Calculated properties

Within DFT (r2SCAN), the (111) surface plane of cubic SmZrPt₆ (space group Fm-3m) is found to have a surface energy γ of 1.80 J m⁻².

Within RPBE, the (321) surface of Co9Ge4B2 (space group I-42m) is found to have a surface energy γ of 1.60 J m⁻².

Within DFT (r2SCAN), the (11-28) surface of LaNiAs (space group P63/mmc) (no spin) is found to have a surface energy γ of 1.11 J m⁻².

The (100) surface of Y2Ta3Ge4 (space group P21/c) was studied in DFT (r2SCAN), where its surface energy γ equals 1.45 J m⁻².

Within DFT (r2SCAN), the (111) surface plane of tetragonal HfNi₄As₂ (space group P4₂/mnm) (spin polarization neglected) is found to have a surface energy γ of 1.58 J m⁻².

Within DFT (r2SCAN), the (111) surface plane of tetragonal La₂Pt₃GaSi₄ (space group P-4m2) is found to have a surface energy γ of 1.32 J m⁻².

The (1-11) surface plane of triclinic Sr₈Ta₁₅AsO₄₈ (space group P1) was studied in DFT (r2SCAN), where its surface energy γ equals 1.18 J m⁻².

Within r2SCAN+rVV10, the (10-13) surface plane of wurtzite AlAs is found to have a surface energy γ of 1.09 J m⁻².

Within DFT (r2SCAN), the (111) surface plane of tetragonal MnFeGa₂ (space group P4/mmm) is found to have a surface energy γ of 1.27 J m⁻².

The (013) surface plane of monoclinic Pt₃SnBi₅ (space group P2/m) was studied in DFT (r2SCAN), where its surface energy γ equals 0.66 J m⁻².

Within r2SCAN+U, the (112) surface plane of monoclinic NdVO₃ (space group P2₁/m) is found to have a surface energy γ of 1.39 J m⁻².

Within DFT (r2SCAN), the (01-15) surface of Sc2AuZn16 (space group R3m) is found to have a surface energy γ of 1.21 J m⁻².